Computed values

| compound | system | theory | remark | core-level Br 3d5/2 binding-energy shift (relative to Br bonded to Sn in gaseous SnBr4) [eV] |
|---|---|---|---|---|
| hydroxylated α-Al2O3(0001) slab carrying 15.3 bridging OH groups per square nanometer of surface | Br atom (bonded to Sn; accepting an H bond from O; one of 4 alike) of intact adsorbed SnBr4, coverage = 0.73/nm2 | PBEsol ΔSCF on r2SCAN+rVV10 geometries | not checked against measurements; a bond of the surface opens; less sure, as electrons probably drifted into a level that the hole pulls down | -2.62 |